second intermediate species formed when an aqueous HF2⁻ ion breaks the silicon–tin bond of the SiGeSn model compound SiH2(OH)-SnH3, 3 further explicit waters, etchant at 1 mol/L, direct path with no adduct; at this point: with the bond broken and a new group on the center by B3LYP-D4/C-PCM → Si-Sn bond distance (bond to the leaving group) 4.909 Å